DFT (PBEsol) gives InGaAlN3 [P3m1] (under uniaxial strain of +3.6% in the [0001] direction) an average Poisson strain of -0.786 %.